With LAK on r²SCAN geometries, we obtain for an O atom (bonded to 1 In and 3 Zn; 3.67 Å from the defect) (the higher in coupling of 2 such) at interstitial H (charge +1; as a hydroxyl; nearest metals Zn at 2.2 Å, In at 2.5 Å, Zn at 2.5 Å, In at 2.5 Å and In at 2.6 Å) in amorphous indium gallium zinc oxide with an atomic ratio of In:Ga:Zn = 5:1:6 (remark: such values missed their lab check; a learned potential made the glass) a quadrupole coupling C_Q of ¹⁷O of 1.64 MHz.

Calculations on HCHO adsorbed on Ir(111) precovered with hexafluoroacetylacetonate at 1.9 per nm² (1.61 nm² cell, hfac: hexafluoroacetylacetonate) with rev-vdW-DF2 yield a net Bader charge on the adsorbate of -0.39 e, a work function change on adsorption of -0.08 eV and a highest harmonic wavenumber of the adsorbate of 3028 cm-1.

Calculations on the removal of one surface atom as TiF4(g) on initially bare anatase TiO2(001), after adsorbing 7.0 HF per nm² (1.28 nm² cell) with HSE06//r²SCAN+rVV10 (remark: not checked against measurements; a rebuilt layer, which a real surface needn't reach; an upper bound; the starting surface has a lower form) yield a removal energy (at the easiest site found, with any ligands taken from the surface) of 3.62 eV.

Calculations on interstitial O defect near the a-Al₂O₃/β-Ga₂O₃ interface with (2̄01) orientation (4.2 Å into the β-Ga2O3 from interface 1, bonded to 2 O at charge +2, bonded to 3 Ga at charge -2) with HISS (remark: one site in one model; its depth differs with its charge; the same calculation in HSE06 missed its lab check) yield a transition level above valence band of β-Ga2O3 (+2/+1) of 1.23 eV and a transition level above valence band of β-Ga2O3 (+1/0) of 1.99 eV.

With HSE06 on r²SCAN geometries, we obtain for an O atom (bonded to 2 In and 1 Ga at 1.89 to 2.19 Å) in amorphous indium gallium zinc oxide with an atomic ratio of In:Ga:Zn = 2:1:3 (no defects, quench #6) (remark: such values missed their lab check; a learned potential made the glass) a quadrupole coupling C_Q of ¹⁷O of 5.70 MHz.

With HSE06 ΔSCF on r²SCAN+rVV10 geometries, we obtain for a C atom (in C5H2F6O2; bonded to 3 F and C; C-F 1.33 to 1.36 Å, C-C 1.54 Å) of reacted hexafluoroacetylacetone (enol) (inserted into a surface Si-Si bond) on 2×1-reconstructed Si(100) slab with both atoms of every dimer singly F-terminated (at a coverage of 0.85/nm²) (remark: not checked against measurements; other products may be lower) a core-level C 1s binding-energy shift (relative to C bonded to 3 F and C in gaseous Hhfac, 1.34, 1.34, 1.34 and 1.52 Å from its heavy neighbours) of -1.30 eV.

Calculations on a defect pair of germanium on the gallium site and fluorine in an interstitial position (Ge_Ga–Fᵢ) in wurtzite GaN (P6₃mc) (charge +1, spin 1/2, about C1 symmetry, nucleus: Ga with 4 N at 1.89 to 1.95 Å, 1.89 Å from the atom with the most spin) with r²SCAN on HSE06 geometries (remark: this charge is never the stable one) yield a quadrupole coupling eQVzz/h of ⁶⁹Ga of 17.7 MHz and a net spin on the atom (in its Voronoi cell) of -0.005 electrons.

Calculations on an O atom (bonded to 1 In and 2 Ga; 3.93 Å from the defect) at an O vacancy holding one H (charge -1; as H on metal; the missing O was bonded to 3 In; nearest metals In at 1.9 Å, In at 2.2 Å, In at 2.2 Å, Zn at 3.5 Å and Zn at 3.5 Å) in amorphous indium gallium zinc oxide with an atomic ratio of In:Ga:Zn = 3:1:2 with r²SCAN (remark: not checked against measurements; a learned potential made the glass; it may ionize in a larger cell; metals trap two of the electrons, and in HSE06 such forms are almost never as stable as charge +1; includes a lasting rearrangement of the glass; without the cell's charged background, about 0.2 eV higher per unit of positive charge; with the core hole its sign may differ) yield an initial-state O 1s binding-energy shift (relative to its element's mean in the defect-free film) of 0.61 eV and an initial-state O 1s binding-energy shift (relative to the same atom without the defect) of -0.13 eV.

Calculations on the gas-phase dissociation Ru(OMe)3 → Ru(OMe)2 + OCH3 with CCSD(T)//ωB97X-D3(BJ) (remark: not checked against measurements; a large triples correction) yield a bond dissociation energy at 0 K of 2.90 eV.

Calculations on manganese on the tellurium site (Mn_Te) in paratellurite (TeO₂) with DD-RSH-CAM yield a distance from the Mn atom to its nearest neighbour, O (charge 0) of 1.73 Å, a displacement of the Mn atom from the lattice site (charge 0) of 0.33 Å, a distance from the Mn atom to its nearest neighbour, O (charge -1) of 1.85 Å, a displacement of the Mn atom from the lattice site (charge -1) of 0.42 Å, a distance from the Mn atom to its nearest neighbour, O (charge -2) of 2.02 Å and a displacement of the Mn atom from the lattice site (charge -2) of 0.12 Å.

Calculations on a GeTe(0001) slab (R3m) (polar rhombohedral structure, 18.4 Å slab, relaxed in the 1×1 cell, cut between atomic planes 2.24 Å apart, with Ge outermost on one side and Te on the other) with r²SCAN (remark: may depend on the slab's thickness; on a k-mesh that may miss the band edges) yield a theoretical band gap of the slab (with its surface states) of 0.00 eV.

Calculations on the band of the bend of OH bonded to Ga (the higher in wavenumber of 2 such; one mode per cell) at the reacting site before the step O-H* + O-AlCl2* → (O)2AlCl* + HCl (earlier: AlCl3 monomer binds at O-H and loses Cl as HCl) on amorphous InGaZnO₄ with 6.9 OH/nm² (1.2 nm² surface cell) with r²SCAN+rVV10 (remark: such values missed their lab check in r2SCAN+rVV10; one small patch, and a learned potential made the glass; other bonds also changed, which the equation doesn't show) yield a harmonic wavenumber of 876 cm-1 and a harmonic wavenumber with D in place of H of 634 cm-1.